Simulation summary

Compound, Space group, Method, Cohesion energy calculated with SO coupling [eV per atom]
Rb2TaOCl5, #107, r2SCAN+rVV10, 4.28
Y6PtS4, #63, r2SCAN meta-GGA, 5.69
Ta3VS6, #182, r2SCAN meta-GGA, 5.82
Li4AlOsO6, #5, r2SCAN meta-GGA, 5.09
ScTaS4, #10, r2SCAN+rVV10, 5.58
CoTa2S6, #12, r2SCAN+rVV10, 5.26
HfZrFe2Ir2Al2, P-4m2, r2SCAN meta-GGA, 5.77
Rb2PtH2, I4/mmm, r2SCAN+rVV10, 2.71
NbFeOsAl, F-43m, r2SCAN meta-GGA, 5.96
Li3Ta7O19, #176, r2SCAN meta-GGA, 6.79
RbCuIrCl6, #5, r2SCAN+rVV10, 3.27
Y3WO6(BO3), P63, r2SCAN meta-GGA, 7.01
RbCoIrS3, #11, r2SCAN meta-GGA, 4.16
OsCl3, #166, r2SCAN+rVV10, 3.63
Zn2Pt3O8, C2/m, r2SCAN meta-GGA, 4.09
K3Cu3Ta2S8, C2/c, r2SCAN+rVV10, 4.58
Ca2LaTaO6, #148, r2SCAN meta-GGA, 6.61
W(BO3)2, C2/m, r2SCAN+rVV10, 6.53
LaPtAlO6, #149, r2SCAN meta-GGA, 5.42
HfTiO4, Cmmm, r2SCAN meta-GGA, 7.17
NbIrZn2, #216, r2SCAN meta-GGA, 4.28
KOsH2Cl8, #2, r2SCAN+rVV10, 2.97
Li4ScOsO6, #5, r2SCAN meta-GGA, 5.21
PtBe5, #216, r2SCAN meta-GGA, 4.51